Ba6Ag3Ge5 [Cm] by DFT-r2SCAN -> 5d-projected local density of states at the Fermi level per eV per barium atom 0.28, 4d-projected local density of states at the Fermi level per eV per silver atom 0.035, 4s-projected local density of states at the Fermi level per eV per germanium atom 0.012, 4p-projected local density of states at the Fermi level per eV per germanium atom 0.29